Calculated properties

BeHg4SSe4 (R3m) by PBEsol -> lowest optical phonon frequency at Γ (imaginary shown as negative) 16.85 cm⁻¹
BaCaAg2Sn2 (Imm2), (100) in-plane biaxial strain of -2.25% by MACE-MPA-0 (machine-learned potential) -> lowest optical phonon frequency at Γ (imaginary shown as negative) 41.89 cm⁻¹